Simulation summary

CaHF (P4_222) was studied in PBEsol, where its volume equals 13.1 Å³/atom.
K2I3BrF2 (I4mm) was studied in r2SCAN, where its mean electron mass equals 0.39 m_e.